Within HSE06+D3(BJ)//r2SCAN+rVV10, Au_4 adsorbed on TMS-functionalized α-cristobalite SiO2(101) (2.4 O-TMS and 2.4 OH groups per nm²) (unreacted with the surface) (remark: the same calculation in r2SCAN+rVV10 missed its lab check; may include a change of the surface itself; an atom lies within the surface; the flat form isn't level) is found to have an E_upright/heaped − E_flat of 0.05 eV.

a 6-atom Mn cluster on TiN(111) terminated by a complete O layer at the positions of the next N layer (unreacted with the surface) was studied in r2SCAN+rVV10 (remark: this method missed its lab check; a larger cell may hold a lower, longer shape; an idealized termination), where its E_upright/heaped − E_flat equals 0.09 eV.